- hydroxylated (010) face of beta-Ga<sub>2</sub>O<sub>3</sub> bearing 5.8 terminal and 5.8 bridging OH groups per square nanometer, adsorbed product of the step O-H* + Si2Cl6 → O-Si(SiCl3)Cl2* + HCl (SiCl3 = trichlorosilyl), surface coverage 0.73 nm⁻²: r²SCAN on r²SCAN+rVV10 geometries (remark: the product may have lower forms) adsorbate-induced vacuum level shift relative to the adsorbate-free surface 0.58 eV
- hydroxylated bixbyite In2O3(111), with 3.4 bridging OH per nm², reacted SiMe3Cl (split into C3H9Si (on O) and Cl (on In)), coverage 0.56 per nm²: r²SCAN on r²SCAN+rVV10 geometries (remark: other products may be lower) adsorbate-induced vacuum level shift relative to the adsorbate-free surface 0.50 eV
- chlorinated rutile TiO2(110), with 2.6 terminal Cl and 2.6 bridging Cl per nm², intact adsorbed HCOOH, coverage 0.87 per nm²: r²SCAN on r²SCAN+rVV10 geometries adsorbate-induced vacuum level shift relative to the adsorbate-free surface -0.45 eV
- bare Ge(100), with buckled dimers (p(2×2)), intact adsorbed Ru(EtCp)2, coverage 0.78 per nm²: r²SCAN on r²SCAN+rVV10 geometries (remark: partly dissociated, with a bond stretched by over 18%) adsorbate-induced vacuum level shift relative to the adsorbate-free surface -1.20 eV
- α-cristobalite SiO<sub>2</sub>(101) slab with single (Q3) silanols at a coverage of 4.9 nm⁻², adsorbed product of the step O-VO(OiPr)2* + H2O → O-VO(OH)(OiPr)* + iPrOH (earlier: VO(OiPr)3 binds at O-H and loses OiPr as iPrOH), surface coverage 0.61 nm⁻²: r²SCAN on r²SCAN+rVV10 geometries (remark: the product may have lower forms) adsorbate-induced vacuum level shift relative to the adsorbate-free surface -0.25 eV
- hydroxylated monoclinic ZrO2(001), with 7.5 bridging OH per nm², adsorbed product of the step O-Hf(C5H5)(NMe2)2* + H2O → O-Hf(C5H5)(NMe2)(OH)* + HNMe2 (earlier: HfCp(NMe2)3 binds at O-H and loses NMe2 as HNMe2), coverage 0.93 per nm²: r²SCAN on r²SCAN+rVV10 geometries (remark: the product may have lower forms) adsorbate-induced vacuum level shift relative to the adsorbate-free surface -0.38 eV
- pristine Si<sub>0.5</sub>Ge<sub>0.5</sub>(100) with buckled dimers in a p(2×2) arrangement, reacted WF6 (split into F5W (on Ge and Si) and F (on Si)), surface coverage 0.82 nm⁻²: r²SCAN on r²SCAN+rVV10 geometries (remark: one random arrangement of the alloy; other products may be lower) adsorbate-induced vacuum level shift relative to the adsorbate-free surface 0.55 eV
- hydroxylated monoclinic HfO2(-111), with 2.3 terminal OH, 2.3 bridging OH and 2.3 H2O per nm², adsorbed product of the step O-H* + Ti(OiPr)4 → O-Ti(OiPr)3* + iPrOH, coverage 0.76 per nm²: r²SCAN on r²SCAN+rVV10 geometries (remark: the product may have lower forms) adsorbate-induced vacuum level shift relative to the adsorbate-free surface -0.28 eV
- clean GaN(10-10), adsorbed product of the step NH3 → NH2* + H* (NH3 dissociates at a bond to H), surface coverage 1.01 nm⁻²: r²SCAN on r²SCAN+rVV10 geometries (remark: the product may have lower forms) adsorbate-induced vacuum level shift relative to the adsorbate-free surface -0.74 eV
- hydroxylated wurtzite ZnO(0001), with 5.6 bridging OH per nm², adsorbed product of the step O-ZnMe* + H2O → O-Zn(OH)* + CH4 (earlier: ZnMe2 binds at O-H and loses Me as CH4), coverage 0.92 per nm²: r²SCAN on r²SCAN+rVV10 geometries (remark: the slab has an unscreened polarization field; the product may have lower forms) adsorbate-induced vacuum level shift relative to the adsorbate-free surface 0.85 eV
- bare alpha-Al<sub>2</sub>O<sub>3</sub> (0001), intact adsorbed SiH3Cl, surface coverage 0.73 nm⁻²: r²SCAN on r²SCAN+rVV10 geometries (remark: partly dissociated, with a bond stretched by over 18%; at best metastable, as a reacted form is lower; a bond of the surface opens) adsorbate-induced vacuum level shift relative to the adsorbate-free surface 0.09 eV
- clean AlN(10-10), reacted TaCl5 (split into Cl4Ta (on Al and N) and Cl (on Al)), surface coverage 1.08 nm⁻²: r²SCAN on r²SCAN+rVV10 geometries (remark: other products may be lower) adsorbate-induced vacuum level shift relative to the adsorbate-free surface 0.97 eV
- Si(100)-(2×1), with one F on each dimer atom, intact adsorbed ZrCp(NMe2)3, coverage 0.85 per nm²: r²SCAN on r²SCAN+rVV10 geometries (remark: at best metastable, as a reacted form is lower) adsorbate-induced vacuum level shift relative to the adsorbate-free surface -1.63 eV
- bare hexagonal La<sub>2</sub>O<sub>3</sub>(0001) surface, reacted SiHCl3 (split into Cl2HSi (on La and O) and Cl (on La)), surface coverage 0.83 nm⁻²: r²SCAN on r²SCAN+rVV10 geometries (remark: other products may be lower) adsorbate-induced vacuum level shift relative to the adsorbate-free surface 0.60 eV
- β-Si3N4(0001) with 6.0 NH2 and 6.0 NH per nm², adsorbed product of the step Ni(CO)4 → Ni(CO)3* + CO, coverage 0.67 per nm²: r²SCAN on r²SCAN+rVV10 geometries (remark: the product may have lower forms) adsorbate-induced vacuum level shift relative to the adsorbate-free surface 0.97 eV
- hydroxylated bixbyite Y2O3(111), with 3.1 bridging OH per nm², reacted acetic acid (split into C2H3O2 (on Y) and H (on O)), coverage 0.52 per nm²: r²SCAN on r²SCAN+rVV10 geometries (remark: other products may be lower) adsorbate-induced vacuum level shift relative to the adsorbate-free surface -0.01 eV
- clean InP(110), intact adsorbed O2, surface coverage 0.68 nm⁻²: r²SCAN on r²SCAN+rVV10 geometries (remark: a bond of the surface opens) adsorbate-induced vacuum level shift relative to the adsorbate-free surface 0.09 eV